Computed values

GdVO4 in I41/amd; derived from the RPA on the spins' coupling (on r2SCAN+U's orbitals) (remark: too small to rank the orders); lead of the best antiparallel order over parallel spins by the RPA: 0.5 meV per magnetic atom
tetragonal spinel Mn3O4; derived from the RPA on the spins' coupling (on r2SCAN+U's orbitals); lead of the best antiparallel order over parallel spins by the RPA: 58 meV per magnetic atom
monoclinic NaLiFe2Sn4O12 in C2, monoclinic; derived from the RPA on the spins' coupling (on r2SCAN+U's orbitals); lead of the best antiparallel order over parallel spins by the RPA: 8.7 meV per magnetic atom
monoclinic BaV3O8 in P21/m, monoclinic; derived from the RPA on the spins' coupling (on r2SCAN+U's orbitals) (remark: too small to rank the orders); lead of the best antiparallel order over parallel spins by the RPA: 1.2 meV per magnetic atom